We ran PBE+D3(BJ) on orthorhombic Si₂CSn in Pmn2₁ and found that its directionally averaged hole effective mass (harmonic mean) is 0.244 m0.
When a neutral Ga vacancy (next to 1 Ga and 3 Se) in trigonal ordered In₀.₅Ga₀.₅S₀.₂₅Se₀.₇₅ in P3m1 (32-atom cell) is calculated with PBE+D3(BJ), the mean outward relaxation of the nearest neighbours around the defect is 0.105 Å and the maximum change in position of a host atom is 1.059 Å.
We ran HSEsol on a sheet of PbSnBr6 in R3 (1 layer) (remark: doubtful) and found that its VBM depth below vacuum is 7.73 eV.
When the (100) surface of α-ZrSi in Pnma (3.5 Å film) is calculated with DFT (LDA), the calculated bandgap is 0.00 eV. In the lab, bulk ZrSi (B27, Pnma) shows a band gap of 0 eV (metallic, no gap).
We ran DFT (PBE) on fcc Cu and found that its electronic density of states near the Fermi level (within about 0.4 eV) is 0.275 states/eV per atom.
We ran revPBE on the (111) surface of L12 MgAg3 in Pm-3m (9.4 Å film) and found that its work function Φ is 4.15 eV.
When an atomically thin sheet of rhombohedral BiSbSeTe₂ in R3m (3 layers) is calculated with HSE06@PBE, the calculated min. direct gap is 0.503 eV.
When tetragonal Co₂ThSi₂ in I4/mmm is calculated with DFT (PBEsol), the electronic density of states near the Fermi level (within about 0.4 eV) is 0.758 states/eV per atom and the highest spin magnetic moment among all atomic sites is 0.476 μ_B.
When the (110) surface plane of zinc-blende SnC in F-43m (3.6 Å film, hydrogen-capped) is calculated with DFT (PBE), the slab thickness between the outermost non-H nuclei is 1.810 Å and the smallest separation between two non-hydrogen atoms is 2.172 Å.
When the (11-20) surface plane of trigonal Al₃P₂As in P3m1 (7.8 Å film) is calculated with DFT (r2SCAN), the calculated bandgap is 1.57 eV.
We ran DFT (PBE) on the (100) surface plane of orthorhombic IrTiO₄ in Cmmm (12.8 Å film) and found that its work function Φ is 5.82 eV.
When alpha-Zr is calculated with DFT (r2SCAN), the electronic density of states near the Fermi level (within about 0.4 eV) is 1.029 states/eV per atom.
We ran DFT (PBE) on an atomically thin sheet of ordered GeTe₀.₅Se₀.₅ and found that its mixing energy relative to isostructural GeSe and GeTe sheets is 6.878 meV per atom.
When orthorhombic ordered W₀.₇₅Mo₀.₂₅Se₂ in Imm2 is calculated with rVV10, the a is 3.353 Å, the lattice parameter b is 26.34 Å and the c-axis lattice parameter is 5.809 Å.
We ran DFT (r2SCAN) on a neutral Fe-on-Cr antisite in FeCr2S4 in Fd-3m (28-atom cell) and found that its electronic density of states near the Fermi level (within about 0.4 eV) is 0.370 states/eV per atom, its spin polarization around the Fermi energy is 68.55 %, its net spin magnetic moment per cell is 8.082 μ_B and its highest spin magnetic moment among all atomic sites is 3.116 μ_B.
We ran DFT (PBE) on the (110) surface plane of tetragonal ordered Sc₀.₅In₀.₅N in P4/mmm (4.5 Å film) (remark: doubtful: it includes the strain energy of another functional's geometry) and found that its specific surface energy is 0.80 J m⁻².